First-principles data

the gas-phase dissociation AlHI → AlI + H by ωB97M-V//ωB97X-D3(BJ) (remark: not checked against measurements) => bond dissociation energy (BDE) at 0 K 1.41 eV